Within PBEsol, H migration by the interstitial mechanism in θ-Al2O3 in C2/m (path: the lowest for long-range travel along one line, charge -1) (remark: not checked against measurements) is found to have a lowest principal component of the activation elastic dipole tensor, transition state minus the orientation average of the ground state (positive if the crystal expands) of -9.1 eV, an intermediate principal value of the saddle-point elastic dipole tensor relative to the orientation-averaged ground state (positive = expansive) of 3.6 eV and a maximum eigenvalue of the elastic dipole difference P_saddle − ⟨P_gs⟩, with ⟨ ⟩ the average over orientations (positive = expansive) of 9.2 eV.
H migration by the interstitial mechanism in Al in Fm-3m (path: the lowest for long-range travel) was studied in PBEsol (remark: a rival form or path lies close; this method missed its lab check), where its lowest principal component of the activation elastic dipole tensor, transition state minus the orientation average of the ground state (positive if the crystal expands) equals -0.6 eV, its intermediate principal value of the saddle-point elastic dipole tensor relative to the orientation-averaged ground state (positive = expansive) equals 0.6 eV and its maximum eigenvalue of the elastic dipole difference P_saddle − ⟨P_gs⟩, with ⟨ ⟩ the average over orientations (positive = expansive) equals 0.6 eV.
Migration of the Si(Zr)–V(Zr) pair in monoclinic zirconia in P21/c (path: the lowest for long-range travel within one plane, charge -4) was studied in PBEsol (remark: a rival form or path lies close; not checked against measurements), where its lowest principal component of the activation elastic dipole tensor, transition state minus the orientation average of the ground state (positive if the crystal expands) equals -30.2 eV, its intermediate principal value of the saddle-point elastic dipole tensor relative to the orientation-averaged ground state (positive = expansive) equals -18.0 eV and its maximum eigenvalue of the elastic dipole difference P_saddle − ⟨P_gs⟩, with ⟨ ⟩ the average over orientations (positive = expansive) equals -0.8 eV.
Diffusion of interstitial magnesium in monoclinic HZO (HfZrO4) in Pc (an ordered alloy, path: the lowest for long-range travel along one line, charge +2) was studied in HSE06 (remark: a rival form or path lies close; not checked against measurements), where its lowest principal component of the activation elastic dipole tensor, transition state minus the orientation average of the ground state (positive if the crystal expands) equals -13.1 eV, its intermediate principal value of the saddle-point elastic dipole tensor relative to the orientation-averaged ground state (positive = expansive) equals -2.3 eV and its maximum eigenvalue of the elastic dipole difference P_saddle − ⟨P_gs⟩, with ⟨ ⟩ the average over orientations (positive = expansive) equals 8.6 eV.
Within r²SCAN, diffusion of interstitial carbon in tetragonal germanium dioxide (path: the lowest for long-range travel along one line, charge +4) (remark: not checked against measurements) is found to have a lowest principal component of the activation elastic dipole tensor, transition state minus the orientation average of the ground state (positive if the crystal expands) of -12.6 eV, an intermediate principal value of the saddle-point elastic dipole tensor relative to the orientation-averaged ground state (positive = expansive) of 7.5 eV and a maximum eigenvalue of the elastic dipole difference P_saddle − ⟨P_gs⟩, with ⟨ ⟩ the average over orientations (positive = expansive) of 16.9 eV.
Diffusion of interstitial oxygen in cubic tantalum (Ta) in Im-3m (path: the lowest for long-range travel) was studied in PBEsol (remark: this method missed its lab check), where its lowest principal component of the activation elastic dipole tensor, transition state minus the orientation average of the ground state (positive if the crystal expands) equals 1.7 eV, its intermediate principal value of the saddle-point elastic dipole tensor relative to the orientation-averaged ground state (positive = expansive) equals 4.6 eV and its maximum eigenvalue of the elastic dipole difference P_saddle − ⟨P_gs⟩, with ⟨ ⟩ the average over orientations (positive = expansive) equals 4.6 eV.
Within HSE06, N migration by the interstitial mechanism in rhombohedral LaAlO3 in R-3c (path: the lowest for long-range travel, charge -1) (remark: rough, as the host's stress is far from linear; a rival form or path lies close; not checked against measurements) is found to have a lowest principal component of the activation elastic dipole tensor, transition state minus the orientation average of the ground state (positive if the crystal expands) of -10.1 eV, an intermediate principal value of the saddle-point elastic dipole tensor relative to the orientation-averaged ground state (positive = expansive) of 5.0 eV and a maximum eigenvalue of the elastic dipole difference P_saddle − ⟨P_gs⟩, with ⟨ ⟩ the average over orientations (positive = expansive) of 11.6 eV.
Diffusion of interstitial hafnium in 4H-silicon carbide (path: the lowest for long-range travel within one plane, charge +4) was studied in HSE06 (remark: a rival form or path lies close; not checked against measurements), where its lowest principal component of the activation elastic dipole tensor, transition state minus the orientation average of the ground state (positive if the crystal expands) equals -21.9 eV, its intermediate principal value of the saddle-point elastic dipole tensor relative to the orientation-averaged ground state (positive = expansive) equals -9.7 eV and its maximum eigenvalue of the elastic dipole difference P_saddle − ⟨P_gs⟩, with ⟨ ⟩ the average over orientations (positive = expansive) equals 37.2 eV.